Task: estimate the GGA-PBEsol result for Cs$_{6}$Au$_{4}$BrCl (I4/mmm) (remark: doubtful).
Answer: m$_{e}$* 0.31 m0

Task: estimate the GGA-PBEsol result for Ir$_{3}$In (Pm$\bar{3}$m) (remark: without LO-TO splitting).
Answer: maximum zone-center phonon frequency (no LO-TO splitting) 205 1/cm

Task: estimate the MACE-MPA-0 (machine-learned potential) result for Ta$_{2}$Cu (P2$_{1}$/m).
Answer: lowest optical phonon frequency at Γ (imaginary shown as negative) 69.37 1/cm

Q: What does DD-PBE0 give for ScInAlN$_{3}$ (P3m1)?
A: The calculated minimum direct energy gap is 3.144 eV.